Crystal & Symmetry & Theory & ΔE$_f$ [eV/atom] \\
\hline
AlCd$_3$CuTe$_5$ & C222$_1$ & r2SCAN+rVV10 & -0.46 \\